DFT results

Formula & Space group & System & Theory & Remark & Formation enthalpy [eV] \\
\hline
Si7C & P-43m & neutral C-on-Si antisite (next to 1 C), 32-atom cell, Si-rich & GGA-PBE & - & 0.50 \\
β-silver bismuth selenide & - & neutral Ag-on-Bi antisite (Ag_Bi), 28-atom cell, from the pure elements & BLYP & doubtful: it includes the strain energy of another functional's geometry & 0.30 \\
monoclinic IrPtPd₂Si₄ & Pm & neutral vacancy on the Pd sublattice (V_Pd) (next to 2 Pd, 2 Pt and 6 Si), 32-atom cell, from the pure elements & r²SCAN+rVV10 & doubtful: it includes the strain energy of another functional's geometry & 2.25 \\
orthorhombic ordered Ga₀.₄Al₀.₆P & Imm2 & neutral P-on-Ga antisite (P_Ga), 30-atom cell, from the pure elements & SCAN & doubtful: it includes the strain energy of another functional's geometry & 3.01 \\
tetragonal TlInTe₅ & I4̄ & neutral interstitial H atom (Hᵢ), 28-atom cell, from the pure elements & GGA-PBEsol & - & 0.66 \\
cubic ordered Al₀.₂₅In₀.₇₅P & P4̄3m & neutral Al-on-P antisite (Al_P), 32-atom cell, from the pure elements & GGA-PBE & - & 3.13 \\
orthorhombic Sr₃GaP₃ & Cmce & neutral vacancy on the Sr sublattice (V_Sr) (7-fold site), 28-atom cell, from the pure elements & GGA-PBEsol & - & 4.52 \\
monoclinic ordered Hf₀.₇₅Zr₀.₂₅Se₂ & P2/m & neutral vacancy on the Hf sublattice (V_Hf) (site 1 of 3), 24-atom cell, from the pure elements & LDA & doubtful: it includes the strain energy of another functional's geometry & 7.21 \\
rhombohedral copper aluminum ditelluride & R3m & neutral native Cu interstitial (Cuᵢ), 28-atom cell, from the pure elements & GGA-PBEsol & - & 0.69 \\
hexagonal niobium diselenide & P6₃/mmc & neutral vacancy on the Nb sublattice (V_Nb), 24-atom cell, Nb-rich & revTPSS & doubtful: it includes the strain energy of another functional's geometry & 4.37 \\
monoclinic TaNbO₅ & Cm & neutral interstitial H atom (Hᵢ), 28-atom cell, from the pure elements & GGA-PBE & - & 0.34 \\
triclinic InGaAlSb₃ & P1 & neutral vacancy on the Al sublattice (V_Al) (site 1 of 2), 24-atom cell, from the pure elements & SevenNet-0 (machine-learned potential) & - & 1.33 \\